First-principles data

With HSE06, we obtain for an orthorhombic Ca2PtP(010) slab (Amm2) (8.6 Å thick film) (remark: doubtful: it includes the strain energy of another functional's geometry) a surface energy σ of 0.80 J m⁻².
Calculations on a tetragonal ScRuNiSi2(100) slab (I-4m2) (5.8 Å thick film) with r2SCAN yield a surface energy σ of 2.24 J m⁻².
With LDA, we obtain for a tetragonal YSc2Al(110) slab (P4mm) (4.7 Å thick film) (remark: doubtful: it includes the strain energy of another functional's geometry) a surface energy σ of 1.31 J m⁻².
With HSE06, we obtain for a monoclinic BaMoO4(001) slab (P21/m) (14.9 Å thick film) a surface energy σ of 0.25 J m⁻².
Calculations on a tetragonal Hf4CN(100) slab (I41md) (7.5 Å thick film) with r2SCAN yield a surface energy σ of 2.43 J m⁻².
Calculations on the (010) face of paolovite (Pd2Sn) (8.7 Å thick film) with HSE06 (remark: doubtful: it includes the strain energy of another functional's geometry) yield a surface energy σ of 1.23 J m⁻².
Calculations on an orthorhombic GeSiCSn(100) slab (Pmm2) (9.0 Å thick film) with PET-MAD-S 1.6 (machine-learned potential) yield a surface energy σ of 1.04 J m⁻².
With HSE06, we obtain for an orthorhombic Na5InO4(010) slab (Pmmn) (7.6 Å thick film) a surface energy σ of 0.72 J m⁻².
Calculations on a triclinic Ni2Cu13(100) slab (P-1) (8.1 Å thick film) with HSE06 (remark: doubtful: it includes the strain energy of another functional's geometry) yield a surface energy σ of 1.65 J m⁻².
Calculations on the (100) surface of Cu8P (I4/mmm) (3.8 Å film) with r2SCAN yield a surface energy σ of 1.74 J m⁻².
Calculations on a tetragonal Pb4SnTe5(100) slab (I4/mmm) (4.5 Å thick film) with PET-OMat-S (machine-learned potential) yield a surface energy σ of 0.15 J m⁻².
With PET-OMat-S (machine-learned potential), we obtain for the (101) surface of Ca2Rh (I4/mcm) (9.2 Å film) a surface energy σ of 0.60 J m⁻².
Calculations on a tetragonal Ni3Si(100) slab (I4/mmm) (7.0 Å thick film) with MACE-MPA-0 (machine-learned potential) yield a surface energy σ of 2.48 J m⁻².
With CHGNet 0.3.0 (machine-learned potential), we obtain for a trigonal Cs2LiCrBr6(10-10) slab (P-3m1) (6.4 Å thick film) a surface energy σ of 0.05 J m⁻².
With PET-OMat-S (machine-learned potential), we obtain for an orthorhombic Au6Ag2Ge(010) slab (Cmmm) (7.0 Å thick film) a surface energy σ of 0.81 J m⁻².
With HSE12s, we obtain for a C49-TiSi2(110) slab (17.0 Å thick film) (remark: doubtful: it includes the strain energy of another functional's geometry) a surface energy σ of 2.05 J m⁻².
With TM, we obtain for an orthorhombic Ru3Ga2Al(010) slab (Cmmm) (6.3 Å thick film) (remark: doubtful: it includes the strain energy of another functional's geometry) a surface energy σ of 2.25 J m⁻².
With LDA, we obtain for an orthorhombic In3SbTe2(100) slab (Immm) (6.5 Å thick film) (remark: doubtful: it includes the strain energy of another functional's geometry) a surface energy σ of 0.56 J m⁻².
With mBEEF, we obtain for a trigonal LaAg3Sb2(10-10) slab (P-3m1) (8.0 Å thick film) (remark: doubtful: it includes the strain energy of another functional's geometry) a surface energy σ of 0.72 J m⁻².
With vdW-DF3-opt2, we obtain for an orthorhombic BaSO4(001) slab (Pnma) (7.1 Å thick film) (remark: doubtful: it includes the strain energy of another functional's geometry) a surface energy σ of 0.49 J m⁻².
Calculations on an orthorhombic CsK2Cl3(010) slab (Immm) (13.1 Å thick film) with PBEsol yield a surface energy σ of 0.09 J m⁻².
With EAM (force field), we obtain for a tetragonal Ta4FePt(101) slab (P4/mcc) (3.9 Å thick film) a surface energy σ of 2.20 J m⁻².
Calculations on the (110) surface of OsSbTe (P21/c) (8.9 Å film) with optB88-vdW (remark: doubtful: it includes the strain energy of another functional's geometry) yield a surface energy σ of 1.47 J m⁻².
Calculations on a monoclinic TaMo(010) slab (C2/m) (4.5 Å thick film) with EAM (force field) yield a surface energy σ of 2.13 J m⁻².